compound  space group  system  method  remark  result
Ca6HfSe7S  I4mm  -  MACE-MPA-0 (machine-learned potential)  -  shear modulus (Hill average) 28.61 GPa; Young's modulus (Hill average) 70.31 GPa; highest zone-centre vibration of the computed cell 250.4 cm⁻¹; energy of mixing from Ca6HfS8 and Ca6HfSe8 in the Fm-3m structure 0.649 meV/atom; Poisson's ratio (Hill average) 0.229; longitudinal speed of sound in a polycrystal 4.481 km/s
Mg3Y2Mn  P4/mmm  -  r²SCAN  doubtful: it relaxed to a cell whose proportions differ from the given one's by over 8%  net moment 0.60 μB per atom
Ir10NiAg  I4/mmm  -  r²SCAN  -  density 20.41 g/cm³; mean distance to the nearest neighbour 2.686 Å; lattice constant a 3.845 Å; lattice constant c 22.99 Å; mean distance from Ni to its 12 nearest neighbours 2.733 Å; mean distance from Ag to its 12 nearest neighbours 2.733 Å
ZrCuAl2  P4/mmm  -  GGA-PBEsol  -  energy of formation -0.44 eV per atom
CsRb3Pd2H8  P-4  -  MACE-MPA-0 (machine-learned potential)  -  volume 22.2 Å³ per atom
Cu2ScAlSe4  I-42m  +1.5% biaxial (001) strain at constant perpendicular cell length  GGA-PBEsol  doubtful  mean electronic relative permittivity 8.737; long-wavelength refractive index (mean over directions) 2.956
Sc3LiAl2  P4/mmm  -  GGA-PBEsol  -  bulk modulus 54 GPa
Au3Ag4  Immm  +3.6% uniaxial strain along [010]  GGA-PBEsol  without LO-TO splitting  top optical phonon 160 cm⁻¹
Sc2ZnSnO6  R3  under uniaxial strain of +2% in the [0001] direction, other dimensions fixed  r²SCAN  -  static permittivity 18.6
HfWSe2Te2  P-6m2  -  SOGGA  doubtful: it includes the strain energy of another functional's geometry  energy of formation -0.46 eV per atom
wurtzite cadmium selenide  P63mc  -  HSE06  without LO-TO splitting  top optical phonon 183 cm⁻¹
Sc2ZnO4  R3m  -  SOGGA11  -  hole mass (harmonic mean over directions) 1.182 m_e; shear modulus (Hill average) 49.40 GPa; Young's modulus (Hill average) 132.0 GPa; elastic constant C11 224.9 GPa; elastic constant C12 134.0 GPa